DFT results

Formula; Symmetry; Functional; Enthalpy of formation [eV per atom]
orthorhombic Ge1 O8 Zr3; Pmm2; PBEsol; -3.0
TaWS4; P-6m2; optB88-vdW; -1.2
monoclinic As2 Au1 Ga1 Zn1; P2/m; PBE; 0.1
trigonal I1 Sb1 Sn2; P3m1; PET-OMat-S (machine-learned potential); -0.2